Crystal; Space group; System; Functional; Remark; Kinematic threshold energy E_th of incident H ions for any lasting lattice damage [eV]; Kinematic threshold energy E_th of incident He ions for any lasting lattice damage [eV]; Kinematic threshold energy E_th of incident B ions for any lasting lattice damage [eV]; Kinematic threshold energy E_th of incident F ions for any lasting lattice damage [eV]; Kinematic threshold energy E_th of incident Ar ions for any lasting lattice damage [eV]; Kinematic threshold energy E_th of incident As ions for any lasting lattice damage [eV]
boron nitride; F4̄3m; boron recoil atom, T = 0 K, 184 atoms, CN = 4 (N), initial velocity along [-1 -0.72 0.65], 11° off the PKA→bonded neighbor vector, impact parameter b = 0.3 Å to N 1.5 Å ahead; r2SCAN molecular dynamics; "not checked against measurements; from the kinematics of one head-on collision with a free atom"; 110; 43.4; 34.2; 37.0; 51.0; 77.6
MoS2; -; recoiling Mo atom, 2H polytype, bonded to 6 S, 150-atom cell at 0 K, at r2SCAN+rVV10's lattice, kicked along [-1 0.5 0.5 0.29], 24° from pointing at a bonded neighbour, on a line that passes 1.0 Å from the S atom 2.2 Å ahead; r2SCAN molecular dynamics; "not checked against measurements; from the kinematics of one head-on collision with a free atom"; 479; 128; 54.1; 35.7; 23.7; 20.0
Sb2Te3; -; recoiling Te atom, tetradymite structure, bonded to 3 Sb, 140-atom cell at 0 K, at r2SCAN+rVV10's lattice, kicked about 3° off [0001], 53° from pointing at a bonded neighbour, on a line that passes 2.3 Å from the Te atom 3.8 Å ahead; r2SCAN molecular dynamics; "not checked against measurements; from the kinematics of one head-on collision with a free atom"; 366; 96.6; 39.6; 25.3; 15.7; 12.2
ordered In₀.₅Ga₀.₅As; -; arsenic recoil atom, CuAu-ordered zinc blende structure, recoil bonded to 2 Ga and 2 In, 144-atom cell at 0 K, recoil direction about 3° off [11̄1] and 5° from the nearest bond, impact parameter 0.2 Å to the Ga atom 2.5 Å ahead; r2SCAN molecular dynamics; "not checked against measurements; from the kinematics of one head-on collision with a free atom"; 182; 49.4; 21.6; 14.7; 10.5; 9.52
GaSb; F-43m; recoiling Sb atom, bonded to 4 Ga, 144-atom cell at 0 K, kicked along [-0.2 -1 -0.57], 29° from pointing at a bonded neighbour, on a line that passes 1.3 Å from the Ga atom 2.3 Å ahead; r2SCAN molecular dynamics; "not checked against measurements; from the kinematics of one head-on collision with a free atom"; 421; 111; 45.7; 29.3; 18.4; 14.5